r2SCAN+rVV10 predicts that AgHgI3 in Cc (spin-restricted) has a formation enthalpy of -0.3 eV per atom.

r2SCAN+U predicts that TbGaWO6 in P21 (no spin) has a mean atomic volume of 12 A^3/atom.

r2SCAN gives ordered Rb0.5K0.5CrSe in P4mm a formation enthalpy of -0.7 eV per atom.

r2SCAN gives Cs3Fe4S6 in C2/m a formation enthalpy of -1.0 eV per atom.

r2SCAN predicts that CaLuAlO4 in C2/m has a mean atomic volume of 11 A^3/atom.

derived from the RPA on formation and cohesion (on PBEsol's orbitals) predicts that Li2AuGa in F-43m has a formation energy per lithium atom in the random phase approximation of -0.97 eV.

r2SCAN gives beryllium fluoride (BeF2) in I2_13 a formation enthalpy of -3.4 eV per atom. In experiments on BeF2 (phase not stated), the formation enthalpy is -3.5494 eV/atom (298 K).

r2SCAN gives NaMoSi2O6 in I41/acd a mean atomic volume of 13 A^3/atom.